Computed values

With DFT-r2SCAN, we obtain for brittle cleavage parallel to the (10-10) crystallographic plane of HfB2 in No. 191 (isostructural with AlB2, split between atomic planes initially 0.91 Å apart, exposing Hf on one face and B on the opposite face) a density of broken bonds of 64.1 per nm² and a longitudinal elastic stiffness along the plane's normal of 622 GPa.